DFT results

| compound | case | theory | remark | result |
|---|---|---|---|---|
| reactant adduct in the vapor-phase ligand-exchange step RhCl3 + SiH2I2 → RhCl2I + SiH2ClI | 2S+1 = 1 | ωB97X-D3(BJ) | a ground state's spin is unsure | entropy difference ΔS vs. free reactants (298 K, 1 bar) -182.8 J/(mol K) |
| product complex of the gas-phase ligand exchange Ta((CH3)3CN)(N(CH3)2)3 + BCl3 → Ta((CH3)3CN)(N(CH3)2)2Cl + BCl2N(CH3)2 | 2S+1 = 1 | ωB97X-D3(BJ) | - | entropy difference ΔS vs. free reactants (298 K, 1 bar) -224.2 J/(mol K); r_N–B (extra reactant–reactant bond) 1.59 Å; Mayer bond order of the extra nitrogen–boron bond connecting the two reactant fragments 0.83; sum of Hirshfeld atomic charges Σq over the fragment from reactant 1 0.42 e |